{"compound": "PdUSb₂", "space_group": "P4/nmm, #129", "method": "BLYP", "electronic density of states near the Fermi level (within about 0.4 eV) [states/eV per atom]": 1.604, "maximum spin magnetic moment on a single atom [Bohr magnetons]": 1.901}
{"compound": "GaZnRh₂Ti₂", "space_group": "C2/m, #12", "method": "MACE-MPA-0 (machine-learned potential)", "remark": "without LO-TO splitting", "top zone-centre optical mode [cm⁻¹]": 253}